r²SCAN run on SiC in F-43m, #216, Sn_Si at the C core of the 90° Shockley partial dislocation, Burgers vector 1/6⟨112⟩, line along ⟨110⟩, glide plane (111), core structure: glide set, with the double-period reconstruction, one defect per 12.3 Å of line finished: shortest interatomic distance to Sn at the core in charge state 0 = 2.10 Å, q_Löwdin(Sn) at the dislocation core, defect charge q = 0 = 1.09 e, distance from the dislocation core center to the most stable site, q = 0 = 3.6 Å, excess Voronoi volume, in the undecorated dislocation core, of the lowest-energy site for defect charge 0 = 6.6 %
r²SCAN run on GaAs in F-43m, Sn on Ga's site at the Ga core of the 90° Shockley partial, Burgers vector 1/6⟨112⟩, line along ⟨110⟩, glide plane (111), core structure: glide set, with the double-period reconstruction, one defect per 16.0 Å of line finished: d_min(Sn–X) in bulk, X = any neighboring atom, charge state +1 = 2.60 Å, net charge on the tin atom from Löwdin population analysis, for the bulk defect with total charge +1 = 0.50 e